DFT results

rhombohedral MnBi2GeS6 [R3], neutral Bi-site vacancy (V(Bi)) (site 1 of 2), 30 atoms per supercell, pure elements as reference by rMS-RPBEl (remark: not the ground state; doubtful: it includes the strain energy of another functional's geometry) -> defect formation energy 1.28 eV
trigonal In2AlPSb2 [P3m1], neutral P-site vacancy (V(P)) (next to 4 In), 48 atoms per supercell, pure elements as reference by PBEsol (remark: doubtful) -> defect formation energy 1.49 eV
tetragonal Au5InGe [P4/mmm], neutral B interstitial (B(i)), 28 atoms per supercell, pure elements as reference by LDA (remark: doubtful: it includes the strain energy of another functional's geometry) -> defect formation energy 1.29 eV
tetragonal ordered Ta0.75Nb0.25Co2 [P-4m2], neutral Ta-site vacancy (V(Ta)) (next to 12 Co and 4 Ta), 24 atoms per supercell, pure elements as reference by PBEsol -> defect formation energy 2.93 eV